{"formula": "Ta₂B (tantalum boride)", "sg": "P3̄m1", "xc": "DFT (PBEsol)", "remark": "without LO-TO splitting", "highest-frequency Γ mode without LO–TO splitting [1/cm]": 653}
{"formula": "PbCdH4", "sg": "P4/mmm", "case": "at 4 GPa", "xc": "DFT-LDA", "V/N [A^3/atom]": 11}
{"formula": "Cr₂PI", "sg": "Pmn2₁", "xc": "DFT-LDA", "density of states within about 0.2 eV of the Fermi energy [states/eV per atom]": 0.667, "largest on-site spin moment [μ_B]": 3.413}
{"formula": "GeGaSbTe₄", "case": "isolated sheet, biaxial in-plane strain ε = +2.4%", "xc": "RPBE+SOC", "remark": "doubtful", "IP [eV]": 5.0}
{"formula": "TaHfWC₃ (tantalum hafnium tungsten carbide)", "sg": "Imm2", "xc": "r2SCAN meta-GGA", "density of states within about 0.2 eV of the Fermi energy [states/eV per atom]": 0.329}
{"formula": "TiV3O8", "sg": "P2/m", "xc": "rSCAN", "density of states within about 0.4 eV of the Fermi energy [states/eV per atom]": 0.402, "spin polarisation in the vicinity of the Fermi level [%]": 99.56, "largest on-site spin moment [μ_B]": 1.307}
{"formula": "MnSSe", "sg": "P2/m", "xc": "TPSS", "magnetic moment [μB per atom]": 0.9}
{"formula": "fluorite-type CoSi₂", "sg": "Fm3̄m", "case": "+1% [111] uniaxial strain", "xc": "r2SCAN meta-GGA", "remark": "without LO-TO splitting", "highest-frequency Γ mode without LO–TO splitting [1/cm]": 347}
{"formula": "In₄GaP₅ (indium gallium phosphide)", "sg": "Imm2", "case": "-3.6% [001] uniaxial strain", "xc": "MACE-MPA-0 (machine-learned potential)", "strain energy [meV atom⁻¹]": 5.648, "uniaxial stress σ (positive in tension) [GPa]": -1.971}
{"formula": "Cr₆Co₆B (chromium cobalt boride)", "sg": "Fd3̄m", "xc": "DFT (PBE)", "magnetic moment [μB per atom]": 0.0}
{"formula": "AgBiTa₄O₁₂ (silver bismuth tantalum oxide)", "sg": "P1̄", "xc": "WC", "effective mass of electrons [mₑ]": 3.74}
{"formula": "TaMoAs2Cl2", "sg": "Cm", "case": "+1.2% uniaxial strain along [001]", "xc": "PBE+D3(BJ)", "unit cell dimension a [angstrom]": 12.30, "cell length b [angstrom]": 3.241, "lattice constant c [angstrom]": 5.799, "density [g/cm^3]": 7.387, "mean NN distance [angstrom]": 2.483, "min. Cl–1NN distance [angstrom]": 2.450}